compound & symmetry & system & theory & quadrupole coupling eQVzz/h of ¹¹⁵In [MHz] & net spin on the atom (in its Voronoi cell) [electrons] \\
\hline
bixbyite In2O3 & Ia-3 & interstitial N, charge +2, spin 1/2, about C1 symmetry, nucleus: In with 6 O at 2.10 to 2.27 Å, 2.85 Å from the atom with the most spin & r²SCAN on HSE06 geometries & 206 & 0.005 \\